| compound | system | theory | smallest-magnitude principal value of the ¹⁷O hyperfine tensor [MHz] | intermediate-magnitude principal value of the ¹⁷O hyperfine tensor [MHz] | ¹⁷O principal hyperfine coupling constant (largest in magnitude) [MHz] | core contribution to the ¹⁷O Fermi contact term [MHz] |
|---|---|---|---|---|---|---|
| alpha-Al₂O₃ | aluminum-site carbon complexed with aluminum-site magnesium, charge -1, spin 1/2, about C1 symmetry, nucleus: O with 1 C at 1.37 Å, 1 Mg at 2.01 Å and 2 Al at 2.08 to 2.12 Å, 1.37 Å from the atom with the most spin | hybrid DFT (HSE06) | -11.7 | -14.1 | -50.0 | 6.73 |